Simulation summary

Formula & Case & Functional & Remark & Result \\
\hline
clean monoclinic ZrO₂(1̄11) surface & C atom (bonded to 3 H and N; one of 2 alike) of intact adsorbed SiMe3(NMe2), adsorbed at a surface density of 0.75 × 10¹⁴ per cm² & HSE06 ΔSCF on r²SCAN+rVV10 geometries & its lab check passed, but had no case like this & C 1s core-level binding energy (CLBE, from the surface's pre-adsorption vacuum level, aligned to one measured peak) 290.71 eV \\
bare Al(111) & C atom (in C2H6In; bonded to 3 H and In; one of 2 alike) of reacted InMe3 (split into C2H6In (on Al) and CH3 (on Al)), coverage 0.91 per nm² & PBEsol ΔSCF on r²SCAN+rVV10 geometries & its lab check passed, but had no case like this; other products may be lower & binding energy E_b of the carbon 1s level with respect to the Fermi energy after calibration to one experimental line 283.46 eV \\
surface of dried amorphous SiO₂, with exposed Si atoms under strain and 1.4 free OH per square nanometre & C atom (in C9H24N3Zr; bonded to 3 H and N; C-N 1.44 Å; one of 2 alike) of reacted Zr(NEtMe)4 (split into C9H24N3Zr (on O and Si) and C3H8N (on Si)), adsorbed at a surface density of 0.69 × 10¹⁴ per cm² & HSE06 ΔSCF on r²SCAN+rVV10 geometries & its lab check passed, but had no case like this; one small patch, and a learned potential made the glass; the surface is metastable, as it has a lower form; other products may be lower & C 1s core-level binding energy (CLBE, from the surface's pre-adsorption vacuum level, aligned to one measured peak) 290.91 eV \\
gaseous trimethoxy(phenyl)silane (SiPh(OMe)3) & C atom (bonded to H and 2 C; C-C 1.39 Å; the higher in binding energy of 2 such), isolated molecule & PBEsol ΔSCF on r²SCAN+rVV10 geometries & - & C 1s CEBE (vs. vacuum, calibrated to one measured line) 290.27 eV; ΔBE(C 1s) vs. gas-phase CH₄ (reference C bonded to 4 H) -0.57 eV \\
HfO₂(001) (monoclinic, hydroxylated, bridging OH at 7.6 nm⁻²) & C atom (in C6H18HfN3; bonded to 3 H and N; one of 6 alike) of the adsorbed product of the step O-H* + Hf(NMe2)4 → O-Hf(NMe2)3* + HNMe2, adsorbed at a surface density of 0.95 × 10¹⁴ per cm² & HSE06 ΔSCF on r²SCAN+rVV10 geometries & its lab check passed, but had no case like this; the product may have lower forms & C 1s core-level binding energy (CLBE, from the surface's pre-adsorption vacuum level, aligned to one measured peak) 290.48 eV \\
pristine rhodium (111) substrate & C atom (bonded to H, O and 2 C) of intact adsorbed iPrOH, adsorbed at a surface density of 1.01 × 10¹⁴ per cm² & r²SCAN ΔSCF on r²SCAN+rVV10 geometries & - & binding energy E_b of the carbon 1s level with respect to the Fermi energy after calibration to one experimental line 286.18 eV \\
H_fcc/Ru(0001) at θ_H = 1 & C atom (in C6H12; bonded to 3 H and C; one of 2 alike) of reacted 3-hexyne (turned into C6H11 (with H from the slab, on H and Ru)), adsorbed at a surface density of 0.99 × 10¹⁴ per cm² & RPBE ΔSCF on r²SCAN+rVV10 geometries & its lab check passed, but had no case like this; other products may be lower & binding energy E_b of the carbon 1s level with respect to the Fermi energy after calibration to one experimental line 284.33 eV \\
clean RuAl(110) surface & C atom (bonded to 2 Ru and 2 Al of the surface) of reacted CF (split into C (on Al and Ru) and F (on Al and Ru)), adsorbed at a surface density of 1.00 × 10¹⁴ per cm² & RPBE ΔSCF on r²SCAN+rVV10 geometries & its lab check passed, but had no case like this; other products may be lower & binding energy E_b of the carbon 1s level with respect to the Fermi energy after calibration to one experimental line 283.34 eV \\
gaseous tris(dimethylamino)silane (SiH(NMe2)3) & C atom (bonded to 3 H and N; one of 6 alike), isolated, in vacuum & HSE06 ΔSCF on r²SCAN+rVV10 geometries & - & C 1s CEBE (vs. vacuum, calibrated to one measured line) 291.12 eV; ΔBE(C 1s) vs. gas-phase CH₄ (reference C bonded to 4 H) 0.28 eV \\
pristine tungsten (110) substrate & C atom (in C4H9S; bonded to 2 H and 2 C; one of 2 alike) of reacted BuSH (split into C4H9S (on W) and H (on W)), adsorbed at a surface density of 0.88 × 10¹⁴ per cm² & RPBE ΔSCF on r²SCAN+rVV10 geometries & its lab check passed, but had no case like this; other products may be lower & binding energy E_b of the carbon 1s level with respect to the Fermi energy after calibration to one experimental line 284.82 eV \\
bare α-Al2O3(0001) & C atom (in C2F3O2; bonded to 3 F and C) of reacted CF3COOH (split into C2F3O2 (on Al) and H (on O)), coverage 0.73 per nm² & HSE06 ΔSCF on r²SCAN+rVV10 geometries & its lab check passed, but had no case like this; other products may be lower; less sure, as electrons probably drifted into a level that the hole pulls down & C 1s core-level binding energy (CLBE, from the surface's pre-adsorption vacuum level, aligned to one measured peak) 298.37 eV \\
pristine copper (111) substrate & C atom (in CH3Zn; bonded to 3 H and Zn) of reacted ZnMe2 (split into CH3Zn (on Cu) and CH3 (on Cu)), adsorbed at a surface density of 1.14 × 10¹⁴ per cm² & PBEsol ΔSCF on r²SCAN+rVV10 geometries & its lab check passed, but had no case like this; other products may be lower; the hole is probably overscreened in this small cell & binding energy E_b of the carbon 1s level with respect to the Fermi energy after calibration to one experimental line 283.23 eV \\
Mo(110)-(2×1) with 0.5 ML of O in threefold hollow sites & C atom (in C5H7O2; bonded to H and 2 C) of reacted acetylacetone (enol) (split into C5H7O2 (on Mo) and H (on Mo)), adsorbed at a surface density of 0.89 × 10¹⁴ per cm² & PBEsol ΔSCF on r²SCAN+rVV10 geometries & its lab check passed, but had no case like this; other products may be lower & binding energy E_b of the carbon 1s level with respect to the Fermi energy after calibration to one experimental line 284.27 eV \\
bare, unpassivated amorphous InGaZnO₄ & C atom (in C6H15InN; bonded to 3 H and In) of reacted (3-dimethylaminopropyl)dimethylindium (split into C6H15InN (on O) and CH3 (on In)), adsorbed at a surface density of 0.86 × 10¹⁴ per cm² & HSE06 ΔSCF on r²SCAN+rVV10 geometries & its lab check passed, but had no case like this; one small patch, and a learned potential made the glass; other products may be lower & C 1s core-level binding energy (CLBE, from the surface's pre-adsorption vacuum level, aligned to one measured peak) 289.72 eV \\
OH/H-terminated Si(100)-(2×1) (one of each per dimer, all OH on the same side of the dimer row) & C atom (in a molecule with no bond to the surface; bonded to 3 H and O) of intact adsorbed MeOH, adsorbed at a surface density of 0.85 × 10¹⁴ per cm² & r²SCAN ΔSCF on r²SCAN+rVV10 geometries & - & C 1s core-level binding energy (CLBE, from the surface's pre-adsorption vacuum level, aligned to one measured peak) 290.87 eV \\
clean NiSi(010) slab (Miller indices referred to the Pnma cell with b shortest) & C atom (bonded to H and 2 C, and to Si of the surface) of intact adsorbed thiophene, adsorbed at a surface density of 0.89 × 10¹⁴ per cm² & RPBE ΔSCF on r²SCAN+rVV10 geometries & its lab check passed, but had no case like this; the thin slab distorts; the surface is metastable, as it has a lower form & binding energy E_b of the carbon 1s level with respect to the Fermi energy after calibration to one experimental line 284.47 eV \\
gaseous trimethyl(pyrrolidino)silane (SiMe3(NC4H8)) & C atom (bonded to 2 H, N and C; one of 2 alike), isolated, in vacuum & PBEsol ΔSCF on r²SCAN+rVV10 geometries & - & C 1s CEBE (vs. vacuum, calibrated to one measured line) 291.04 eV; ΔBE(C 1s) vs. gas-phase CH₄ (reference C bonded to 4 H) 0.20 eV \\
bare AlN(10-10) & C atom (in C3H7O; bonded to 3 H and C; C-C 1.52 Å) of reacted iPrOH (split into C3H7O (on Al) and H (on N)), coverage 1.08 per nm² & r²SCAN ΔSCF on r²SCAN+rVV10 geometries & its lab check passed, but had no case like this; other products may be lower & C 1s core-level binding energy (CLBE, from the surface's pre-adsorption vacuum level, aligned to one measured peak) 289.50 eV \\
gaseous 1-dimethylamino-2-propanol (Hdmap) & C atom (bonded to 2 H, N and C), isolated, in vacuum & r²SCAN ΔSCF on r²SCAN+rVV10 geometries & - & C 1s CEBE (vs. vacuum, calibrated to one measured line) 291.22 eV; ΔBE(C 1s) vs. gas-phase CH₄ (reference C bonded to 4 H) 0.38 eV; C 1s CLS in the initial-state approximation, relative to C bonded to 4 H in an isolated CH₄ molecule 1.28 eV; screening contribution to the C 1s binding energy shift with respect to C bound to 4 H atoms in gaseous CH₄ -0.90 eV \\
pristine CoSi₂(111) terminated by a complete Si–Co–Si triple layer & C atom (in C5O5W; bonded to O and W; one of 5 alike) of reacted W(CO)6 (split into C5O5W (on Co and Si) and CO (on Co)), adsorbed at a surface density of 0.91 × 10¹⁴ per cm² & PBEsol ΔSCF on r²SCAN+rVV10 geometries & its lab check passed, but had no case like this; other products may be lower & binding energy E_b of the carbon 1s level with respect to the Fermi energy after calibration to one experimental line 286.06 eV \\
gaseous hexamethyldisilazane (SiMe3(NHSiMe3)) & C atom (bonded to 3 H and Si; one of 6 alike), isolated, in vacuum & RPBE ΔSCF on r²SCAN+rVV10 geometries & - & C 1s CEBE (vs. vacuum, calibrated to one measured line) 289.58 eV; ΔBE(C 1s) vs. gas-phase CH₄ (reference C bonded to 4 H) -1.26 eV \\
bare TiN(100) & C atom (in C6H18HfN3; bonded to 3 H and N; one of 6 alike) of the adsorbed product of the step Hf(NMe2)4 → Hf(NMe2)3* + NMe2*, coverage 0.86 per nm² & PBEsol ΔSCF on r²SCAN+rVV10 geometries & its lab check passed, but had no case like this; the program warned about the relaxation's electronic state; the product may have lower forms; the hole is probably overscreened in this small cell & binding energy E_b of the carbon 1s level with respect to the Fermi energy after calibration to one experimental line 286.50 eV \\
gaseous (dimethylamino)trimethylsilane (SiMe3(NMe2)) & C atom (bonded to 3 H and Si; one of 3 alike), isolated, in vacuum & HSE06 ΔSCF on r²SCAN+rVV10 geometries & - & C 1s CEBE (vs. vacuum, calibrated to one measured line) 289.72 eV; ΔBE(C 1s) vs. gas-phase CH₄ (reference C bonded to 4 H) -1.12 eV \\
β-Si₃N₄(0001) surface with 6.0 NH₂ and 6.0 NH groups per nm² & C atom (in C6O6W; bonded to O and W, and to N of the surface) of reacted W(CO)6 (turned into C6H2NO6W (with NH2 from the slab, on Si)), adsorbed at a surface density of 0.67 × 10¹⁴ per cm² & HSE06 ΔSCF on r²SCAN+rVV10 geometries & its lab check passed, but had no case like this; other products may be lower; less sure, as electrons probably drifted into a level that the hole pulls down & C 1s core-level binding energy (CLBE, from the surface's pre-adsorption vacuum level, aligned to one measured peak) 291.16 eV \\
TiO₂(101) (anatase, clean surface) & C atom (in C5HF6O2; bonded to H and 2 C) of reacted hexafluoroacetylacetone (enol) (split into C5HF6O2 (on Ti) and H (on O)), adsorbed at a surface density of 0.86 × 10¹⁴ per cm² & PBEsol ΔSCF on r²SCAN+rVV10 geometries & its lab check passed, but had no case like this; other products may be lower & C 1s core-level binding energy (CLBE, from the surface's pre-adsorption vacuum level, aligned to one measured peak) 290.27 eV \\
pristine iridium (111) substrate & C atom (bonded to 3 H and C) of intact adsorbed Pt(MeCp)Me3, adsorbed at a surface density of 0.98 × 10¹⁴ per cm² & r²SCAN ΔSCF on r²SCAN+rVV10 geometries & its lab check passed, but had no case like this & binding energy E_b of the carbon 1s level with respect to the Fermi energy after calibration to one experimental line 284.67 eV \\
pristine β-Ga₂O₃(010) & C atom (in C2H3O2; bonded to 3 H and C) of reacted acetic acid (split into C2H3O2 (on Ga) and H (on O)), adsorbed at a surface density of 0.73 × 10¹⁴ per cm² & PBEsol ΔSCF on r²SCAN+rVV10 geometries & its lab check passed, but had no case like this; the surface is metastable, as it has a lower form; other products may be lower & C 1s core-level binding energy (CLBE, from the surface's pre-adsorption vacuum level, aligned to one measured peak) 291.54 eV \\
gaseous tetraethoxygermane (Ge(OEt)4) & C atom (bonded to 2 H, O and C; one of 4 alike), isolated, in vacuum & PBEsol ΔSCF on r²SCAN+rVV10 geometries & - & C 1s CEBE (vs. vacuum, calibrated to one measured line) 291.90 eV; ΔBE(C 1s) vs. gas-phase CH₄ (reference C bonded to 4 H) 1.07 eV \\
gaseous triphenylbismuth (BiPh3) & C atom (bonded to H and 2 C; the 3rd highest in binding energy of 3 such; one of 6 alike), isolated, in vacuum & HSE06 ΔSCF on r²SCAN+rVV10 geometries & its lab check passed, but lacked some of these elements & C 1s CEBE (vs. vacuum, calibrated to one measured line) 289.74 eV; ΔBE(C 1s) vs. gas-phase CH₄ (reference C bonded to 4 H) -1.10 eV \\
clean NiAl(110) surface & C atom (in C4F4; bonded to F and C, and to Ni and Al of the surface) of reacted hexafluorobutadiene (split into 2 × F (on Al) and C4F4 (on Al and Ni)), adsorbed at a surface density of 1.08 × 10¹⁴ per cm² & RPBE ΔSCF on r²SCAN+rVV10 geometries & its lab check passed, but had no case like this; other products may be lower & binding energy E_b of the carbon 1s level with respect to the Fermi energy after calibration to one experimental line 285.48 eV \\
gaseous diethylzinc (ZnEt2) & C atom (bonded to 2 H, C and Zn; one of 2 alike), isolated, in vacuum & PBEsol ΔSCF on r²SCAN+rVV10 geometries & its lab check passed, but lacked some of these elements & C 1s CEBE (vs. vacuum, calibrated to one measured line) 289.62 eV; ΔBE(C 1s) vs. gas-phase CH₄ (reference C bonded to 4 H) -1.22 eV \\
pristine cobalt (0001) substrate & C atom (bonded to O and Mo, and to 2 Co of the surface) of intact adsorbed Mo(CO)6, adsorbed at a surface density of 1.19 × 10¹⁴ per cm² & PBEsol ΔSCF on r²SCAN+rVV10 geometries & its lab check passed, but had no case like this; at best metastable, as a reacted form is lower & binding energy E_b of the carbon 1s level with respect to the Fermi energy after calibration to one experimental line 285.79 eV \\